First-principles data

At the HSE06 on r2SCAN geometries level, an O atom (bonded to 1 Ga and 2 Zn; 3.27 Å from the defect) at interstitial H (charge +1; as a hydroxyl; nearest metals Ga at 2.4 Å, Zn at 2.7 Å, Zn at 2.9 Å, Zn at 2.9 Å and Ga at 3.1 Å) in low-density a-InGaZnO₄ (ρ = 5.24 g/cm³) (remark: such values missed their lab check; a learned potential made the glass) shows a NQCC C_Q for ¹⁷O of 5.39 MHz.